At the PET-MAD (a learned potential) level, Si hopping along O-Si⁴⁺-O in amorphous SiO2, model B (around 112: Si-O-Si 145° and 138°) at +8.0% strain shows a net energy change on hopping of -0.856 eV and a hopping barrier of 1.69 eV.